Simulation summary

At the r2SCAN level, an O atom (bonded to 4 In; 3.65 Å from the defect) at an O vacancy (charge +2; the missing O was bonded to 3 In and 1 Ga; nearest metals Ga at 1.9 Å, In at 2.3 Å, In at 2.5 Å, In at 2.5 Å and In at 3.4 Å) in amorphous In-Ga oxide (In:Ga = 3:1) (remark: such values missed their lab check; a learned potential made the glass; includes a lasting rearrangement of the glass) shows a ¹⁷O quadrupole coupling constant (C_Q) of 1.60 MHz and an electric field gradient asymmetry parameter of 0.55.
At the r2SCAN level, an O atom (neighbours Ga at 1.84 Å (which has 4 O), Ga at 1.93 Å (5 O), In at 2.11 Å (5 O); 2.54 Å from the defect) at an O vacancy holding one H (charge +1; as H on metal; the missing O was bonded to 1 In, 1 Ga and 1 Zn; nearest metals Zn at 1.9 Å, In at 2.2 Å, Zn at 2.7 Å, Ga at 2.9 Å and In at 3.2 Å) in amorphous InGaZnO4 of low density (5.24 g/cm³) (remark: such values missed their lab check; a learned potential made the glass) shows a ¹⁷O quadrupole coupling constant (C_Q) of 3.55 MHz and an electric field gradient asymmetry parameter of 0.22.
At the HSE06 on r²SCAN geometries level, an O atom (bonded to 2 In, 1 Ga and 1 Zn; 3.69 Å from the defect) at an O vacancy holding two H (charge +2; as one H on metal and a hydroxyl; the missing O was bonded to 3 In and 1 Zn; nearest metals Zn at 1.9 Å, In at 2.0 Å, In at 2.3 Å, In at 2.9 Å and Zn at 3.7 Å) in amorphous In-Ga-Zn-O (In:Ga:Zn = 1:1:2) (remark: such values missed their lab check; a learned potential made the glass) shows a ¹⁷O quadrupole coupling constant (C_Q) of 3.58 MHz.
According to r²SCAN with semicore states, an O atom (bonded to 3 In and 1 Zn at 2.11 to 2.18 Å) in amorphous In-Zn-O with In:Zn = 1:2 (defect-free quenched configuration #1) (remark: such values missed their lab check; a learned potential made the glass; the sign means little, as η is near 1) has a ¹⁷O quadrupole coupling constant (C_Q) of 2.15 MHz.
According to HSE06 on r²SCAN geometries, an O atom (bonded to 3 In and 1 Zn; 2.64 Å from the defect) at an O vacancy holding one H (charge +1; as H on metal; the missing O was bonded to 3 In and 1 Ga; nearest metals Ga at 1.8 Å, In at 2.4 Å, In at 2.5 Å, In at 2.5 Å and Ga at 3.6 Å) in amorphous In-Ga-Zn-O (In:Ga:Zn = 2:1:2) (remark: such values missed their lab check; a learned potential made the glass) has a ¹⁷O quadrupole coupling constant (C_Q) of -1.91 MHz.
According to HSE06 on r²SCAN geometries, an O atom (bonded to 1 In, 1 Ga and 2 Zn; to 2 In, 1 Ga and 1 Zn without the defect; 2.19 Å from the defect) at an O vacancy (charge 0; the missing O was bonded to 2 In and 1 Zn; nearest metals In at 1.7 Å, Zn at 1.8 Å, In at 1.9 Å, In at 3.3 Å and Zn at 3.3 Å) in amorphous In-Ga-Zn-O (In:Ga:Zn = 3:1:1) (remark: such values missed their lab check; a learned potential made the glass; it may ionize in a larger cell; includes a lasting rearrangement of the glass) has a ¹⁷O quadrupole coupling constant (C_Q) of 2.13 MHz.
According to LAK on r²SCAN geometries, an O atom (bonded to 2 In and 1 Zn; to 2 In and 2 Zn without the defect; 2.70 Å from the defect) at an O vacancy holding two H (charge +2; as one H on metal and a hydroxyl; the missing O was bonded to 1 In, 1 Ga and 2 Zn; nearest metals Zn at 1.7 Å, Ga at 2.0 Å, Zn at 2.1 Å, In at 3.0 Å and Ga at 3.4 Å) in amorphous In-Ga-Zn-O (In:Ga:Zn = 3:1:2) (remark: such values missed their lab check; a learned potential made the glass; includes a lasting rearrangement of the glass) has a ¹⁷O quadrupole coupling constant (C_Q) of 3.70 MHz.
According to r2SCAN, an O atom (bonded to 1 In and 2 Zn; 3.16 Å from the defect) at an O vacancy holding one H (charge +1; as H on metal; the missing O was bonded to 1 In and 3 Zn; nearest metals Zn at 1.9 Å, In at 1.9 Å, Zn at 2.1 Å, Zn at 2.6 Å and Zn at 3.3 Å) in amorphous In-Zn-O with In:Zn = 1:1 (remark: such values missed their lab check; a learned potential made the glass) has a ¹⁷O quadrupole coupling constant (C_Q) of 4.59 MHz and an electric field gradient asymmetry parameter of 0.59.
According to LAK on r²SCAN geometries, an O atom (bonded to 1 Ga and 2 Zn; 3.09 Å from the defect) at interstitial H (charge -1; as H on metal; nearest metals In at 1.8 Å, Zn at 1.9 Å, In at 2.7 Å, Zn at 2.8 Å and Zn at 3.6 Å) in amorphous In-Ga-Zn-O (In:Ga:Zn = 5:1:3) (remark: such values missed their lab check; a learned potential made the glass; usually not the lowest form at this charge) has a ¹⁷O quadrupole coupling constant (C_Q) of 4.72 MHz.
According to LAK on r²SCAN geometries, an O atom (bonded to 1 In and 2 Ga; 3.17 Å from the defect) at interstitial H (charge -1; as H on metal; nearest metals Zn at 1.7 Å, In at 1.8 Å, Ga at 2.8 Å, In at 3.2 Å and Zn at 3.2 Å) in amorphous In-Ga-Zn oxide (In:Ga:Zn = 1:3:2) (remark: such values missed their lab check; a learned potential made the glass; the structure isn't a minimum in HSE06; usually not the lowest form at this charge) has a ¹⁷O quadrupole coupling constant (C_Q) of 5.03 MHz.
According to LAK on r²SCAN geometries, an O atom (bonded to 3 Ga; 3.22 Å from the defect) at an O vacancy (charge +2; the missing O was bonded to 3 Ga; nearest metals Ga at 1.9 Å, Ga at 2.0 Å, Ga at 2.1 Å, Ga at 2.7 Å and Ga at 2.9 Å) in amorphous Ga2O3 (remark: such values missed their lab check; a learned potential made the glass; the sign means little, as η is near 1) has a ¹⁷O quadrupole coupling constant (C_Q) of 4.74 MHz.
At the r²SCAN with semicore states level, an O atom (bonded to 1 In and 2 Ga at 1.83 to 2.19 Å) in amorphous In-Ga-O with In:Ga = 1:2 (defect-free quenched configuration #2) (remark: such values missed their lab check; a learned potential made the glass) shows a ¹⁷O quadrupole coupling constant (C_Q) of -4.94 MHz.
At the LAK on r²SCAN geometries level, an O atom (bonded to 3 Ga; 2.48 Å from the defect) at interstitial H (charge -1; as H on metal; nearest metals Ga at 1.6 Å, Ga at 2.0 Å, Ga at 2.4 Å, In at 3.1 Å and Ga at 3.2 Å) in amorphous In-Ga-O with In:Ga = 1:5 (remark: such values missed their lab check; a learned potential made the glass; usually not the lowest form at this charge; the sign means little, as η is near 1) shows a ¹⁷O quadrupole coupling constant (C_Q) of 3.52 MHz.
At the HSE06 on r²SCAN geometries level, an O atom (bonded to 4 In at 2.14 to 2.36 Å) in amorphous In2O3 (defect-free, quenched sample 1) (remark: such values missed their lab check; a learned potential made the glass) shows a ¹⁷O quadrupole coupling constant (C_Q) of -2.66 MHz.
According to HSE06 on r²SCAN geometries, an O atom (bonded to 3 In and 1 Zn; 3.89 Å from the defect) at an O vacancy holding two H (charge +2; as one H on metal and a hydroxyl; the missing O was bonded to 3 In and 1 Zn; nearest metals In at 1.9 Å, In at 2.3 Å, Zn at 2.6 Å, In at 2.8 Å and In at 3.4 Å) in amorphous In-Ga-Zn oxide (In:Ga:Zn = 10:1:1) (remark: such values missed their lab check; a learned potential made the glass) has a ¹⁷O quadrupole coupling constant (C_Q) of -1.32 MHz.
At the LAK on r²SCAN geometries level, an O atom (bonded to 4 Zn; 2.78 Å from the defect) at an O vacancy holding one H (charge -1; as H on metal; the missing O was bonded to 4 Zn; nearest metals Zn at 1.4 Å, Zn at 1.6 Å, Zn at 1.8 Å, Zn at 2.2 Å and Zn at 3.6 Å) in amorphous Ga-Zn oxide (Ga:Zn = 1:5) (remark: such values missed their lab check; a learned potential made the glass; metals trap two of the electrons, and in HSE06 such forms are almost never as stable as charge +1) shows a ¹⁷O quadrupole coupling constant (C_Q) of -2.04 MHz.
According to LAK on r²SCAN geometries, an O atom (bonded to 1 In and 2 Ga; 2.64 Å from the defect) at an O vacancy holding two H (charge 0; as two H on metals; the missing O was bonded to 1 In and 2 Ga; nearest metals Ga at 1.9 Å, Ga at 2.0 Å, In at 2.2 Å, In at 3.5 Å and Ga at 3.7 Å) in amorphous In-Ga-O with In:Ga = 1:1 (remark: such values missed their lab check; a learned potential made the glass) has a ¹⁷O quadrupole coupling constant (C_Q) of 3.92 MHz.
According to HSE06 on r²SCAN geometries, an O atom (bonded to 1 In and 3 Zn; 3.73 Å from the defect) at interstitial H (charge -1; as a hydroxyl; nearest metals Zn at 2.2 Å, In at 2.4 Å, Zn at 2.5 Å, In at 2.6 Å and Zn at 2.6 Å) in amorphous In-Zn-O with In:Zn = 1:3 (remark: such values missed their lab check; a learned potential made the glass; it may ionize in a larger cell; metals trap two of the electrons, and in HSE06 such forms are almost never as stable as charge +1; includes a lasting rearrangement of the glass) has a ¹⁷O quadrupole coupling constant (C_Q) of 1.20 MHz.
According to r2SCAN, an O atom (bonded to 3 Ga at 1.84 to 1.90 Å) in amorphous Ga-Zn-O with Ga:Zn = 1:1 (defect-free quenched configuration #1) (remark: such values missed their lab check; a learned potential made the glass) has a ¹⁷O quadrupole coupling constant (C_Q) of 6.37 MHz and an electric field gradient asymmetry parameter of 0.17.
According to HSE06 on r²SCAN geometries, an O atom (bonded to 1 In and 2 Ga; 2.94 Å from the defect) at an O vacancy (charge 0; the missing O was bonded to 1 In and 2 Ga; nearest metals Ga at 1.3 Å, Ga at 1.6 Å, In at 2.2 Å, In at 3.4 Å and Ga at 3.4 Å) in amorphous In-Ga-Zn-O (In:Ga:Zn = 1:4:1) (remark: such values missed their lab check; a learned potential made the glass) has a ¹⁷O quadrupole coupling constant (C_Q) of 4.57 MHz.
According to LAK on r²SCAN geometries, an O atom (bonded to 2 In and 1 Zn at 1.94 to 2.13 Å) in amorphous In-Ga-Zn-O (In:Ga:Zn = 2:1:3) (defect-free quenched configuration #1) (remark: such values missed their lab check; a learned potential made the glass) has a ¹⁷O quadrupole coupling constant (C_Q) of 4.39 MHz.
According to HSE06 on r²SCAN geometries, an O atom (bonded to 1 In, 1 Ga and 1 Zn; 3.76 Å from the defect) at an O vacancy holding two H (charge +2; as one H on metal and a hydroxyl; the missing O was bonded to 4 In; nearest metals In at 2.1 Å, In at 2.3 Å, In at 2.6 Å, In at 2.6 Å and In at 3.3 Å) in amorphous In-Ga-Zn-O (In:Ga:Zn = 4:2:3) (remark: such values missed their lab check; a learned potential made the glass; the sign means little, as η is near 1) has a ¹⁷O quadrupole coupling constant (C_Q) of 4.45 MHz.
At the LAK on r²SCAN geometries level, an O atom (bonded to 2 In and 2 Zn; 2.93 Å from the defect) at an O vacancy holding one H (charge +1; as H on metal; the missing O was bonded to 3 In and 1 Zn; nearest metals In at 2.0 Å, In at 2.2 Å, Zn at 2.3 Å, In at 2.4 Å and Zn at 3.2 Å) in amorphous In-Ga-Zn-O (In:Ga:Zn = 4:1:1) (remark: such values missed their lab check; a learned potential made the glass; the sign means little, as η is near 1) shows a ¹⁷O quadrupole coupling constant (C_Q) of -2.43 MHz.
According to LAK on r²SCAN geometries, an O atom (bonded to 4 In; 3.97 Å from the defect) (the lower in coupling of 2 such) at an O vacancy (charge +2; the missing O was bonded to 4 In; nearest metals In at 2.1 Å, In at 2.2 Å, In at 2.3 Å, In at 2.3 Å and In at 3.4 Å) in amorphous In-Zn oxide (In:Zn = 5:1) (remark: such values missed their lab check; a learned potential made the glass; includes a lasting rearrangement of the glass) has a ¹⁷O quadrupole coupling constant (C_Q) of -0.99 MHz.
At the r²SCAN with semicore states level, an O atom (bonded to 2 In, 1 Ga and 1 Zn at 1.88 to 2.39 Å) in amorphous In-Ga-Zn-O (In:Ga:Zn = 2:1:1) (defect-free quenched configuration #6) (remark: such values missed their lab check; a learned potential made the glass) shows a ¹⁷O quadrupole coupling constant (C_Q) of -3.03 MHz.
According to HSE06 on r²SCAN geometries, an O atom (bonded to 3 In; 2.71 Å from the defect) at interstitial H (charge +1; as a hydroxyl; nearest metals Zn at 2.4 Å, Ga at 2.5 Å, In at 2.6 Å, In at 2.9 Å and Ga at 3.0 Å) in amorphous In-Ga-Zn-O (In:Ga:Zn = 3:2:1) (remark: such values missed their lab check; a learned potential made the glass) has a ¹⁷O quadrupole coupling constant (C_Q) of 5.63 MHz.
At the LAK on r²SCAN geometries level, an O atom (bonded to 1 In and 3 Ga at 1.85 to 2.61 Å) in amorphous In-Ga-Zn-O (In:Ga:Zn = 1:2:1) (defect-free quenched configuration #1) (remark: such values missed their lab check; a learned potential made the glass) shows a ¹⁷O quadrupole coupling constant (C_Q) of 4.19 MHz.
According to LAK on r²SCAN geometries, an O atom (bonded to 4 In at 2.12 to 2.45 Å) in amorphous In-Ga-O with In:Ga = 2:1 (defect-free quenched configuration #1) (remark: such values missed their lab check; a learned potential made the glass) has a ¹⁷O quadrupole coupling constant (C_Q) of 2.96 MHz.
At the r2SCAN level, an O atom (bonded to 3 Ga at 1.86 to 1.93 Å) (the 3rd highest in coupling of 3 such) in amorphous Ga-Zn-O with Ga:Zn = 5:1 (defect-free quenched configuration #1) (remark: such values missed their lab check; a learned potential made the glass) shows a ¹⁷O quadrupole coupling constant (C_Q) of 4.84 MHz and an electric field gradient asymmetry parameter of 0.50.
At the r²SCAN with semicore states level, an O atom (bonded to 1 In and 3 Zn at 2.00 to 2.20 Å) in amorphous In-Zn-O with In:Zn = 2:1 (defect-free quenched configuration #2) (remark: such values missed their lab check; a learned potential made the glass) shows a ¹⁷O quadrupole coupling constant (C_Q) of -2.83 MHz.
According to LAK on r²SCAN geometries, an O atom (bonded to 1 Ga and 3 Zn; 3.24 Å from the defect) at interstitial H (charge -1; as a hydroxyl; nearest metals Zn at 2.4 Å, Zn at 2.4 Å, In at 2.6 Å, Zn at 2.7 Å and Zn at 2.7 Å) in amorphous In-Ga-Zn-O (In:Ga:Zn = 1:3:6) (remark: such values missed their lab check; a learned potential made the glass; metals trap two of the electrons, and in HSE06 such forms are almost never as stable as charge +1) has a ¹⁷O quadrupole coupling constant (C_Q) of 2.19 MHz.